Compound; Space group; Functional; Result
Ga3Pt4RhLa2; P-4m2; r2SCAN meta-GGA; "imaginary part of the interband dielectric function at 0.5 eV 77; imaginary part of the interband dielectric function at 0.75 eV 47; imaginary part of the interband dielectric function at 1 eV 38; imaginary part of the interband dielectric function at 1.25 eV 30; imaginary part of the interband dielectric function at 1.5 eV 25; imaginary part of the interband dielectric function at 2 eV 19"
Ru6HfP4; P-6m2; r2SCAN meta-GGA; "imaginary part of the interband dielectric function at 3 eV 18; imaginary part of the interband dielectric function at 5 eV 13"
AuCu4; I4/m; r2SCAN meta-GGA; "imaginary part of the interband dielectric function at 3 eV 7.3; imaginary part of the interband dielectric function at 5 eV 5.8"
BiPdRh; P4/nmm; r2SCAN meta-GGA; "imaginary part of the interband dielectric function at 0.5 eV 6.7; imaginary part of the interband dielectric function at 0.75 eV 23; imaginary part of the interband dielectric function at 1 eV 70; imaginary part of the interband dielectric function at 1.25 eV 50; imaginary part of the interband dielectric function at 1.5 eV 40; imaginary part of the interband dielectric function at 2 eV 23"
InCuNiNb; F-43m; r2SCAN meta-GGA; "imaginary part of the interband dielectric function at 3 eV 15; imaginary part of the interband dielectric function at 5 eV 10"
Al3FeCa; Pm-3m; r2SCAN meta-GGA; "imaginary part of the interband dielectric function at 3 eV 19; imaginary part of the interband dielectric function at 5 eV 9.2"
In4AgZr5; P4/mmm; r2SCAN meta-GGA; "imaginary part of the interband dielectric function at 0.5 eV 66; imaginary part of the interband dielectric function at 0.75 eV 46; imaginary part of the interband dielectric function at 1 eV 34; imaginary part of the interband dielectric function at 1.25 eV 20; imaginary part of the interband dielectric function at 1.5 eV 16; imaginary part of the interband dielectric function at 2 eV 16"
GaBa2GeAs; P21/m; r2SCAN+rVV10; "imaginary part of the interband dielectric function at 3 eV 9.5; imaginary part of the interband dielectric function at 5 eV 6.5"
KZn13; Fm-3c; r2SCAN meta-GGA; "imaginary part of the interband dielectric function at 3 eV 18; imaginary part of the interband dielectric function at 5 eV 3.2"
Ga4AuPd; I41/amd; r2SCAN meta-GGA; "imaginary part of the interband dielectric function at 3 eV 15; imaginary part of the interband dielectric function at 5 eV 3.7"
V2CS; R-3m; r2SCAN meta-GGA; "imaginary part of the interband dielectric function at 3 eV 11; imaginary part of the interband dielectric function at 5 eV 13"
B1 indium monoselenide; -; r2SCAN meta-GGA; "imaginary part of the interband dielectric function at 3 eV 18; imaginary part of the interband dielectric function at 5 eV 7.2"